Simulation summary

Compound & Symmetry & Theory & Result \\
\hline
strontium zinc oxide & No. 33 & DFT (r2SCAN) & Zn NQCC (absolute value) 6.20 MHz; Zn NQR frequency ν$_{NQR}$ (highest line) 1.84 MHz \\
SrCaCu4Ge2 & P-6m2 & DFT (r2SCAN) & Ca NQCC (absolute value) 1.88 MHz; Ca NQR frequency ν$_{NQR}$ (highest line) 0.402 MHz; EFG tensor eigenvalue V$_{zz}$ for Ge 3.87 ×10²¹ V/m²; Ge quadrupolar asymmetry parameter η$_{Q}$ 0.00; Ge NQCC (absolute value) 18.3 MHz; Ge NQR frequency ν$_{NQR}$ (highest line) 3.05 MHz \\
Cs$_{3}$In$_{2}$I$_{5}$Br$_{2}$ & No. 139 & r2SCAN+rVV10 & Br NQCC (absolute value) 116 MHz; Br NQR frequency ν$_{NQR}$ (highest line) 57.8 MHz \\
HfNi$_{9}$Al$_{2}$ & No. 123 & DFT (r2SCAN) & Al NQCC (absolute value) 0.170 MHz; Al NQR frequency ν$_{NQR}$ (highest line) 0.051 MHz \\
SrPdBi & No. 194 & r2SCAN+rVV10 & Pd NQCC (absolute value) 59.7 MHz; Pd NQR frequency ν$_{NQR}$ (highest line) 17.9 MHz; EFG tensor eigenvalue V$_{zz}$ for Bi -20.6 ×10²¹ V/m²; Bi quadrupolar asymmetry parameter η$_{Q}$ 0.00; Bi NQCC (absolute value) 211 MHz; Bi NQR frequency ν$_{NQR}$ (highest line) 35.1 MHz \\
Ca2MgRu2 & Immm & DFT (r2SCAN) & Mg NQCC (absolute value) 16.7 MHz; Mg NQR frequency ν$_{NQR}$ (highest line) 4.86 MHz; EFG tensor eigenvalue V$_{zz}$ for Ru 19.0 ×10²¹ V/m²; Ru quadrupolar asymmetry parameter η$_{Q}$ 0.05; Ru NQCC (absolute value) 212 MHz; Ru NQR frequency ν$_{NQR}$ (highest line) 63.5 MHz \\
RbNaAgSb & No. 11 & r2SCAN+rVV10 & Sb NQCC (absolute value) 104 MHz; Sb NQR frequency ν$_{NQR}$ (highest line) 27.7 MHz \\
lithium zirconium chloride & No. 163 & r2SCAN+rVV10 & Cl NQCC (absolute value) 8.16 MHz; Cl NQR frequency ν$_{NQR}$ (highest line) 4.09 MHz \\
SrMg2Ga4 & Immm & DFT (r2SCAN) & Mg NQCC (absolute value) 6.63 MHz; Mg NQR frequency ν$_{NQR}$ (highest line) 1.88 MHz \\
La5As4N & I4 & r2SCAN+rVV10 & N NQCC (absolute value) 0.631 MHz; N NQR frequency ν$_{NQR}$ (highest line) 0.473 MHz \\
K$_{3}$MgMn$_{2}$Cl$_{9}$ & No. 164 & r2SCAN+U+rVV10 & Mn NQCC (absolute value) 0.086 MHz; Mn NQR frequency ν$_{NQR}$ (highest line) 0.026 MHz \\
Rb$_{2}$Pt(OH)$_{6}$ & No. 148 & DFT (r2SCAN) & O NQCC (absolute value) 8.87 MHz; O NQR frequency ν$_{NQR}$ (highest line) 2.48 MHz; EFG tensor eigenvalue V$_{zz}$ for H 3.88 ×10²¹ V/m²; H quadrupolar asymmetry parameter η$_{Q}$ 0.07; H NQCC (absolute value) 0.268 MHz; H NQR frequency ν$_{NQR}$ (highest line) 0.206 MHz \\